First-principles data

Crystal	Space group	measured	Theory	Formation energy [eV per atom]
Nb$_{6}$C$_{5}$O$_{2}$	R$\bar{3}$m	-	r²SCAN	-1.08
Li2Ga3AsTe4	Cmc21	-	r2SCAN+rVV10	-0.63
HBO$_{2}$	Pna2$_{1}$	HBO2 (phase not stated): formation enthalpy = -794.25 kJ/mol (298.15 K)	r²SCAN	-1.95
lithium titanium oxide (LiTi$_{2}$O$_{4}$)	Imm2	-	r²SCAN	-3.05
strontium gallium titanium nitride (SrGa$_{2}$TiN$_{4}$)	P3$_{1}$21	-	r²SCAN	-0.98
barium bismuth oxide (Ba$_{3}$Bi$_{4}$O$_{12}$)	Im$\bar{3}$m	-	r²SCAN	-1.74
gallium selenide (GaSe)	C2/m	GaSe (phase not stated): formation enthalpy = -145 kJ/mol, or -0.7514 eV/atom (single crystal, 298.15 K, combustion and synthesis calorimetry)	r2SCAN+rVV10	-0.66
sodium bismuth telluride (NaBiTe$_{2}$)	R$\bar{3}$m	-	r2SCAN+rVV10	-0.64
Ca$_{3}$S$_{2}$F$_{4}$	Pmc2$_{1}$	-	r²SCAN	-3.28
potassium zinc bismuth antimonide (KZnBiSb)	I4/mmm	-	r²SCAN	-0.30
strontium yttrium oxide (Sr$_{9}$Y$_{2}$O$_{12}$)	P$\bar{3}$m1	-	r2SCAN+rVV10	-3.23
Ti2SiC	P63/mmc	-	r²SCAN	-0.86
cadmium scandium oxide (CdSc$_{2}$O$_{4}$)	Pnma	-	r²SCAN	-3.05
calcium iridium silicide (CaIrSi$_{3}$)	I4mm	-	r²SCAN	-0.67
LuNa$_{3}$At$_{6}$	C2/m	-	r²SCAN	-1.27
K3Pb5ThF17 (potassium lead thorium fluoride)	P1	-	r²SCAN	-3.03